DFT results

| Crystal | Symmetry | Method | Enthalpy of formation [eV/atom] |
|---|---|---|---|
| Cs3K2AuAs2 | R-3m | PET-MAD-S 1.6 (machine-learned potential) | -0.57 |